Calculated properties

CaZn11 [I41/amd] by r2SCAN-L → DOS near E_F (about ±0.4 eV) 0.196 states/eV per atom
Sc₂FeS₄ [I4₁/amd], aluminum substituting for iron, 1-in-4 replacement by DFT-r2SCAN (remark: doubtful: the run may have ended in a false, metastable or unconverged electronic or spin state) → DOS near E_F (about ±0.4 eV) 0.290 states/eV per atom, spin polarisation near the Fermi level -77.72 %, total spin magnetic moment of the cell 11.21 μB, largest single-site spin moment (m_max) 3.368 μB
B11 TiAu [P4/nmm], Pb substituting for Au, 1 in 16 by r2SCAN+SOC (remark: doubtful: it includes the strain energy of another functional's geometry) → substitutional energy 1.3 eV
RhPtCu₄ (110) surface [P4/mmm], d_slab = 7.7 Å by DFT-r2SCAN → E_vac − E_F 5.0 eV
Zr₂PtGe (010) surface [P2₁/m], d_slab = 5.9 Å by HISS+SOC → E_vac − E_F 3.6 eV
TiTa₂NbC₄ (100) surface [I4̄m2], d_slab = 4.4 Å by DFT-PBEsol → surface energy σ 2.0 J m-2
Sr₃NiAg (010) surface [C2/m], d_slab = 8.2 Å by DFT-HSE06 (remark: doubtful: it includes the strain energy of another functional's geometry) → surface energy σ 0.5 J m-2
Au₅Cu₃Sn₈ [P3m1] by DFT-r2SCAN → DOS near E_F (about ±0.4 eV) 0.326 states/eV per atom
ZnAs₂F₁₂ [P1̄], bromine substituting for fluorine (site 6 of 6), 1-in-36 replacement by mBEEF (remark: doubtful: it includes the strain energy of another functional's geometry) → substitutional energy 2.8 eV
YbCuSb [Cmc2₁] by DFT-HSE06 → DOS near E_F (about ±0.4 eV) 0.060 states/eV per atom
K₂N₂F [C2/m] by DFT-PBEsol (remark: without LO-TO splitting) → highest phonon wavenumber at q = 0 (without LO–TO splitting) 1903 1/cm
Co3PtAl4 [P4/mmm] by r2SCAN+SOC → DOS near E_F (about ±0.4 eV) 0.456 states/eV per atom
IrPdPtAgO₆ [R3] by SevenNet-0 (machine-learned potential) → bulk modulus B_0 137 GPa
TiTaRuAl₅ [P4/mmm] by SOGGA → DOS near E_F (about ±0.4 eV) 0.639 states/eV per atom
β-NaFeO2-type MgSiN₂, selenium substituting for nitrogen (site 2 of 2), dopant: Se, 3.12% by DFT-HSE06 → calculated largest energy gap near the Fermi level 2.955 eV, calculated gap between the highest occupied and lowest unoccupied levels 1.829 eV, total spin magnetic moment of the cell 1 μB, largest single-site spin moment (m_max) 0.088 μB; vs measured: undoped MgSiN2 (Pna21): band gap = 5.6 eV (X-ray emission and absorption)
Cs₂TeCl₄Br₂ (101) surface [I4/mmm], d_slab = 12.2 Å by rev-vdW-DF2 → surface energy σ 0.2 J m-2